Calculations on the (100) facet of AgIBr$_2$ [C2/m] (11.0-Å-thick slab) with HSE06 yield a calculated band gap of 1.6 eV. Calculations on ordered LaP$_{0.5}$As$_{0.5}$ [R$\bar{3}$m] with PET-OMat-S (machine-learned potential) (remark: without LO-TO splitting) yield a top zone-centre optical mode of 225 cm⁻¹.